- α-Ga₂O₃ (R3̄c), zinc dopant on a gallium site, +1 charge state with 2 unpaired e⁻: PBEsol (remark: sensitive to a small gap between the defect's levels) on-site force constant of Zn along the softest direction 10.4 eV/Å², Zn self-force constant in the principal direction of intermediate stiffness 13.8 eV/Å², maximum principal value of the onsite force-constant tensor Φii of the zinc atom 13.8 eV/Å²
- AlSb (F4̄3m), interstitial zinc atom, electrically neutral: PBEsol (remark: its small supercell probably lowers the symmetry) on-site force constant of Zn along the softest direction 3.2 eV/Å², Zn self-force constant in the principal direction of intermediate stiffness 3.2 eV/Å², maximum principal value of the onsite force-constant tensor Φii of the zinc atom 3.3 eV/Å²